With PET-OMAD-S (machine-learned potential), we obtain for Mo₆InSi [P4/mmm] a lowest zone-centre optic mode frequency (negative when imaginary) of -46.43 cm^-1.